the gas-phase dissociative ionization e⁻ + Si(iBu)Cl2 → SiCl2⁺ + iBu + 2 e⁻ by PBE0-D3(BJ)//ωB97X-D3(BJ) (remark: not checked against measurements) → 0 K thermochemical limit for the reaction 11.53 eV
bcc W(110) under a thin melt-quenched Ta layer, layer areal density 28 atoms/nm², average of 2 samples, 114 Å² in-plane cell by PBEsol + Boltzmann transport (remark: the same calculation in r2SCAN missed its lab check; a learned potential made the layer; so thin a layer can crystallize, which makes the result depend on the cell; the samples are probably one ordered structure) → surface diffuseness 1 − p (0 = fully specular) 0.032, surface-scattering contribution to the resistivity–thickness product per surface, thick-film limit, averaged over current directions 0.43 μΩ cm nm, surface-scattering contribution to the resistivity–thickness product per surface, thick-film limit, current along [001] 0.34 μΩ cm nm, surface-scattering contribution to the resistivity–thickness product per surface, thick-film limit, current along [1-10] 0.52 μΩ cm nm
reaction WSCl3(g) + e⁻ → WSCl2⁺(g) + Cl(g) + 2e⁻ by PBE0-D3(BJ)//ωB97X-D3(BJ) (remark: not checked against measurements) → 0 K thermochemical limit for the reaction 12.12 eV
the gas-phase dissociation IrCp(CO)(NH3) → IrCp(CO) + NH3 by r2SCAN-D4//ωB97X-D3(BJ) (remark: not checked against measurements; a ground state's spin is unsure) → ΔE_diss(0 K) 1.43 eV
beta-Si3N4 (0001) (clean surface), O atom (in C2H3O; bonded to C, and to Si of the surface) of reacted acetic acid (split into C2H3O (on N and Si) and OH (on Si)), surface coverage 0.67 nm⁻² by r2SCAN ΔSCF on r2SCAN+rVV10 geometries (remark: not checked against measurements; the surface is metastable, as it has a lower form; other products may be lower) → O 1s CLS in the initial-state approximation, relative to O bonded to C in isolated AcOH molecules 2.72 eV
the aqueous equilibrium [B(OH)3] + C6H6O2 ⇌ [B(C6H5O2)(OH)2] + H2O, ligand, in any protonation state: catecholate by DLPNO-CCSD(T)/CBS//B3LYP-D4 plus ωB97M-V/SMD solvation with no outer waters (remark: not checked against measurements, and ωB97M-V/SMD's mean absolute error on binding constants is 8.1 log units) → logarithmic equilibrium constant log K at 25 °C -4.0
o-HfO2 (Pca21), Hf monovacancy, spin magnetic moments of 1 and 0 μB in charge states -1 and -2, respectively by DFT-HSE06 → mass-weighted atomic displacement between the relaxed -1 and -2 charge states 2.98 amu^½ Å, maximum ionic displacement between the -1 and -2 charge states 0.24 Å
CaIrIn4 (Pmma), r2SCAN structure, axes b < c < a by LAK → ballistic conductance per unit area across the (111) plane 0.284 ×10¹⁵ S/m²
vacant N site near the interface of Si3N4 on both polar faces of Al0.25Ga0.75N, 0.8 Å into Al0.25Ga0.75N from interface 2, N-face Al0.25Ga0.75N (000-1) / Si3N4, mixed 3 Ga, 1 Si coordination by DFT-HSE06 (remark: one site in one model; one charge is only metastable; not converged with the cell's size; this method missed its lab check) → trap energy ET − EV for the -2/-3 transition, with respect to the Al0.25Ga0.75N valence band 4.41 eV, E_CBM(Al0.25Ga0.75N) − ε(-2/-3) -0.69 eV, -2/-3 trap level above the valence band edge of amorphous Si3N4 3.93 eV, E_CBM(a-Si3N4) − ε(-2/-3) 0.52 eV
AuAl (P21/m), randomly placed Au vacancies, 6.0 per 100 lattice sites, or 12% of the Au sites, atoms at rest, averaged over directions by LDA + Kubo-Greenwood on PBEsol geometries (remark: not checked against measurements; the perfect host distorts too; a cell changed shape, which a film might not allow) → ρ0 37.4 μΩ cm, concentration-normalised residual resistivity of the defects 6.2 μΩ cm per % of sites
Pt (Fm-3m), free-standing (111) slab, 1.81 nm thick,, 8-monolayer film, J ∥ [1-21], 300 K by r2SCAN on rescaled PBEsol geometries (remark: not checked against measurements) → ballistic conductance per unit width at E − EF = -0.2 eV 41.2 G₀/nm, ballistic conductance per unit width at E − EF = -0.1 eV 43.4 G₀/nm, ballistic conductance per unit width at E − EF = +0.1 eV 35.1 G₀/nm, ballistic conductance per unit width at E − EF = +0.2 eV 29.3 G₀/nm
hexagonal La2O3, substitutional Sc impurity at the La site by r2SCAN with HSE06 band edges (remark: less sure for a partly filled d or f shell; r2SCAN misplaces the host's 4f levels; the carriers may be the host's own; a charge may not be stable; the host's gap may be too narrow) → transition level (2+/0) above Ev 0.83 eV, transition level (2+/0) below Ec 4.45 eV